O_i in a-In-Ga-Zn-O (In:Ga:Zn = 1:4:1), at a site where it rests at charge 0 as a peroxide ion, with O bonded to Ga at 1.89 Å, In at 2.11 Å, and O bonded to Ga at 1.94 Å, Zn at 2.10 Å, Fermi level at the conduction band minimum, against ½O2 | HISS (remark: a learned potential made the glass; not checked against measurements, and a related check on crystals missed; a single hole may be bound too weakly; one site in one model) | formation energy in charge state -1 -0.60 eV
a bilayer of WSSe (S-W-Se from the bottom) on WSe2 in AbA CaC stacking, sites lettered from the bottom, anions in capitals, strained to a common lattice | optB86b-vdW (remark: not checked against measurements; sensitive to the choice of valence shells) | total energy relative to the AbA BcB configuration 6.99 meV per unit cell | vertical distance between the nearest atomic planes of adjacent layers 3.130 Å
clean CoSi2(111) surface with Si-Co-Si trilayer termination, reaction MoO2Cl2 → MoOCl2* + O*, supercell area of 1.10 nm² | r²SCAN+rVV10 (remark: not checked against measurements; other bonds change too) | reaction energy with the products still adsorbed, referenced to the separated reactants -2.94 eV
amorphous HfOF2, reaction Hf* + 4 F* + 3 HCl(g) → Hf vacancy + HfFCl3(g) + 3 HF(g) at a top Hf atom (originally bonded to 6 F), 1.39 nm² cell | HSE06-D3(BJ)//r²SCAN+rVV10 (remark: r2SCAN+rVV10 missed its lab check on which materials etch; one site of one small amorphous model) | overall reaction energy per removed atom 2.92 eV
the reaction SiCl2I2* → SiCl2I* + I* on Si-terminated tetragonal MoSi2(112) | harmonic transition-state theory on RPBE//rev-vdW-DF2 | log10 of the reverse reaction rate per site in s⁻¹ at unit coverages and 300 °C -0.5 | base-10 logarithm of the reactive sticking coefficient at 300 °C -6.5
CH4/α-Al2O3(0001) (clean surface), molecularly adsorbed at 0.73 per nm² | RPA+rSE@PBEsol//r²SCAN+rVV10 | energy of adsorption, negative when adsorption is favorable -0.30 eV
S-doped InAs (F-43m, 6.6×10²⁰ cm⁻³, 3.7% of As sites substituted), non-SOC calculation, ordered array of charge-neutral dopants, undoped r2SCAN+rVV10 cell parameters | HSE06 on r²SCAN geometries (remark: not checked against measurements; the sampled k-points may miss some valleys) | Fermi level position above the CBM (pristine host, same electron density, compensating jellium) 1.402 eV
gaseous Mo(OH)4 | PBE0-D3(BJ) | r_min(Mo–O), centre to ligand 1.884 Å | maximum centre–ligand Mo–O bond distance 1.933 Å | intrinsic atomic orbital (IAO) charge of the central Mo atom 1.64 e | net atomic charge of the central molybdenum atom by Bader partitioning 2.27 e
gaseous InH3(PMe3), name: trihydrido(trimethylphosphine)indium | ωB97M-V//ωB97X-D3(BJ) (remark: not checked against measurements; the ion is at best metastable) | vertical detachment energy of the anion (weakly bound fragments) 1.40 eV
(benzene)(1,3-cyclohexadiene)ruthenium adsorbed on bare Cu(111), molecularly adsorbed at 1.14 per nm² | r²SCAN+rVV10 (remark: this method missed its lab check) | energy of adsorption, negative when adsorption is favorable -0.95 eV
clean Mo(110) surface, band of the wag of CH2 bonded to C and S (mixed with the rock of CH3 bonded to C; one mode per cell) at the reacting site after the step EtSH → SEt* + H* (EtSH dissociates at a bond to H), simulation cell of 1.1 nm² | r²SCAN+rVV10 (remark: the product may have lower forms) | weight of the assigned motion in the band 69 %
rutile SnO2 [P42/mnm], Mg on Sn's site, charge 0, spin 1, about C2v symmetry, nucleus: Sn with 6 O at 2.03 to 2.08 Å, 3.58 Å from the atom with the most spin, mean of 4 alike | r²SCAN on HSE06 geometries (remark: the isotropic part lacks core polarization) | ¹¹⁹Sn isotropic hyperfine parameter 21.9 MHz | A_dip(¹¹⁹Sn) (A∥ = A_iso + 2A_dip) -0.55 MHz
the reaction cyclo[C(CH)CHCHCHCH]* → cyclo[C(C)CHCHCHCH]* + H* on Rh(111) | optB88-vdW//rev-vdW-DF2 (remark: the same calculation in rev-vdW-DF2 missed its lab check) | Ea from the adsorbed reactant 0.65 eV
N dangling bond (back-bonded to two Si) near the nitrided SiO2/Si(001) interface, 1.9 Å into the amorphous SiO2 from interface 2, total charge +1, reaction: N-H → bare N + H in a nearby bond | r²SCAN (remark: one path at one site in one model; a carrier stays in the bands, so the reacting atoms have another charge; not checked against measurements) | Ea (forward) 3.65 eV | reverse barrier 0.68 eV | total-energy change from initial to final state 2.97 eV
dissociation of adsorbed CCN into adsorbed C2 and N on Ru(10-15) | RPBE//rev-vdW-DF2 | Ea from the adsorbed reactant 1.52 eV
gaseous BMe2I, name: iododimethylborane | binary-encounter-Bethe (BEB) theory on Hartree-Fock orbitals with an ωB97M-V threshold (remark: not checked against measurements) | peak electron-impact total ionization cross section (TICS) 12.9 Å² | electron energy E_max at peak ionization cross section 64 eV